Computed values

## B2 Ba1 Ge1 O6 in R-3, +1.5% strain along the [0001] axis, no transverse cell relaxation
r²SCAN+D3(BJ) results
strain-induced change in total energy: 0.976 meV/atom
uniaxial stress (+ tensile, − compressive): 1.774 GPa

## Cu6 Ir1 Pt1 Rh4 in Cm
PET-OMAD-S (machine-learned potential) results
Hill-averaged shear modulus G_H: 85.26 GPa
VRH Young's modulus: 226.1 GPa
max. Γ phonon freq. (computed cell): 261.6 1/cm
Poisson's ratio (Hill): 0.326
polycrystalline P-wave velocity: 5.071 km/s
transverse elastic wave velocity in the polycrystal: 2.576 km/s

## O4 Sn1 Ti1 in I41md
DFT-r2SCAN results
ρ_calc: 5.662 g/cm^3
mean nearest-neighbour distance: 1.970 Å
unit cell dimension a: 6.617 Å
unit-cell parameter c: 6.177 Å
average distance between Ti and its 6 nearest neighbours: 1.976 Å
average distance between Sn and its 6 nearest neighbours: 2.054 Å

## Hf1 Ir1 Ta1 Ti3 in R3m
DFT-r2SCAN results
D(E) averaged from about 0.4 eV below to about 0.4 eV above E_F: 0.933 states/eV per atom
max. Γ phonon freq. (computed cell): 394.2 1/cm
energy of mixing ΔE_mix (reference states: Ta2Ti3Ir and Hf2Ti3Ir, both in space group R-3m): -0.584 meV/atom